Simulation summary

* interstitial N at the Σ7 (321)[-111] symmetric tilt grain boundary in CsCl-type RuAl, 1.0 solute atoms per nm²: RPBE (remark: not checked against measurements) segregation energy from the same sort of site in bulk RuAl (negative if bound) (most stable site) -0.70 eV